Calculations on Co1 Ge1 Ni1 Si1 (space group Pmm2) with LDA yield a density of states within about 0.4 eV of the Fermi energy of 0.539 states/eV per atom.

With r²SCAN, we obtain for barium aluminum silicide (Ba3Al2Si2) (space group Immm) a density of states within about 0.4 eV of the Fermi energy of 0.435 states/eV per atom.

Calculations on Zr-site Hf (Hf_Zr) in zirconium molybdenum nitride (ZrMoN2) (space group P-6m2) (Hf doping level: 25%) with AM05 yield a density of states within about 0.4 eV of the Fermi energy of 0.534 states/eV per atom.

With LDA, we obtain for Co-site Fe (Fe_Co) (6-fold site) in titanium cobalt germanide (Ti4Co7Ge6) (space group Im-3m) (site fraction 1/14) a density of states within about 0.4 eV of the Fermi energy of 0.611 states/eV per atom.

With BLYP, we obtain for Pd-site Cu (Cu_Pd) in Lu2Pd2In intermetallic (space group P4/mbm) (Cu doping level: 25%) a density of states within about 0.4 eV of the Fermi energy of 0.588 states/eV per atom.

With r2SCAN+D3(BJ), we obtain for S-site Cl (Cl_S) (next to 2 Sn and 1 Ta) in S2 Se2 Sn1 Ta1 (space group Pm) (site fraction 1/8) a density of states within about 0.4 eV of the Fermi energy of 0.295 states/eV per atom.

Calculations on a neutral C vacancy (V_C) in C1 Hf2 N1 (space group P-3m1) (calculated in a cell of 36 atoms) with PBE yield a density of states within about 0.4 eV of the Fermi energy of 0.280 states/eV per atom.

Calculations on a neutral Ti vacancy (V_Ti) in ordered Zr0.5Ti0.5N (space group R-3m) (calculated in a cell of 28 atoms) with optB88-vdW yield a density of states within about 0.4 eV of the Fermi energy of 0.283 states/eV per atom.

With r²SCAN, we obtain for B-site C (C_B) in B1 In1 Sc3 (space group R-3m) (site fraction 1/7) (remark: doubtful) a density of states within about 0.4 eV of the Fermi energy of 0.652 states/eV per atom.

Calculations on C-site P (P_C) (site 2 of 7) in hafnium tantalum niobium carbide (HfTa4Nb2C7) (space group R3m) (P doping level: 14.3%) with PBEsol yield a density of states within about 0.4 eV of the Fermi energy of 0.381 states/eV per atom.

With PBE, we obtain for neutral antisite As on the Zn sublattice (As_Zn) in As2 P2 Zn4 Zr1 (space group P4/mmm) (calculated in a cell of 36 atoms) (remark: doubtful: the average over energy may be far from the value at the Fermi level itself, and can even change the other way) a density of states within about 0.4 eV of the Fermi energy of 0.206 states/eV per atom.

With PBE, we obtain for niobium tungsten chromium nitride (NbWCr2N2) (space group P4/nmm) a density of states within about 0.4 eV of the Fermi energy of 0.445 states/eV per atom.

Calculations on Te-site I (I_Te) (next to 1 Hf and 2 Ta) in hafnium tantalum telluride (HfTaTe4) (space group P2/m) (I doping level: 6.25%) with optB88-vdW (remark: doubtful: the cells may differ in a second way, such as a distortion that only some of them made, so their differences needn't come from the stated change) yield a density of states within about 0.4 eV of the Fermi energy of 0.517 states/eV per atom.

With PBEsol, we obtain for a neutral O interstitial in K (space group Fm-3m) (27-atom cell) a density of states within about 0.4 eV of the Fermi energy of 0.690 states/eV per atom.

With PBE, we obtain for Ti-site Zr (Zr_Ti) (14-fold site) in Ti5Nb intermetallic (space group P6/mmm) (site fraction 1/30) a density of states within about 0.4 eV of the Fermi energy of 1.338 states/eV per atom.

With PBE, we obtain for Al on a lattice site (Al_Co) in Co (space group Fm-3m) (site fraction 1/27) a density of states within about 0.4 eV of the Fermi energy of 1.132 states/eV per atom, a spin polarization near the Fermi level of -64.95 %, a total spin moment per cell of 40.97 Bohr magnetons and a largest on-site spin moment of 1.646 Bohr magnetons.

Calculations on η-Zr4Pd2O with AM05 (remark: doubtful) yield a density of states within about 0.4 eV of the Fermi energy of 0.971 states/eV per atom.

Calculations on HfTh3Pd12 intermetallic (space group P-3m1) with r²SCAN yield a density of states within about 0.4 eV of the Fermi energy of 0.209 states/eV per atom and an alloy formation enthalpy from the P63/mmc parent compounds ThPd3 and HfPd3 of 8.534 meV per atom.

Calculations on Mo-site Nb (Nb_Mo) (site 1 of 2) in molybdenum nitride (MoN) (space group P63/mmc) (doped at 1 in 16, biaxially strained by -0.8% in the (0001) plane) with r²SCAN yield a density of states within about 0.4 eV of the Fermi energy of 0.348 states/eV per atom.

With PBE, we obtain for copper hafnium phosphide (Cu2HfP2) (space group P-3m1) a density of states within about 0.4 eV of the Fermi energy of 0.140 states/eV per atom.

With LDA, we obtain for titanium molybdenum nitride (TiMoN) (space group P31m) a density of states within about 0.4 eV of the Fermi energy of 0.508 states/eV per atom.

With PBE, we obtain for neutral Cu in an interstitial position (Cu_i) in ordered Sn0.375Si0.125Ge0.5 (space group P-43m) (calculated in a cell of 32 atoms) a density of states within about 0.4 eV of the Fermi energy of 0.150 states/eV per atom.

With LAK, we obtain for ordered PtGe0.5Si0.5 (space group Pmc21) a density of states within about 0.4 eV of the Fermi energy of 0.220 states/eV per atom.

With PBEsol, we obtain for NiAgAl3 intermetallic (space group P3m1) a density of states within about 0.4 eV of the Fermi energy of 0.212 states/eV per atom and an alloy formation enthalpy from the P-3m1 parent compounds Ag2Al3 and Ni2Al3 of -13.64 meV per atom.